Simulation summary

## amorphous form of InGaZnO₄, In atom (neighbours O at 2.06, 2.19, 2.20 and 2.20 Å; nearest metal Zn at 3.00 Å; 2.22 Å from the defect) with the most spin in its sphere at an O vacancy (charge +1; the missing O was bonded to 1 In and 3 Zn; nearest metals Zn at 1.9 Å, Zn at 2.0 Å, In at 2.2 Å, Zn at 2.4 Å and Ga at 3.4 Å)
LAK on r2SCAN geometries results
remark: a learned potential made the glass; it may ionize in a larger cell; this form is never the stable one in HSE06
s-like net spin within the atom's PAW radius: 0.159 electrons
p-orbital spin population in the atom's PAW sphere: 0.053 electrons
d component of the site-projected spin magnetisation (PAW sphere): -0.002 electrons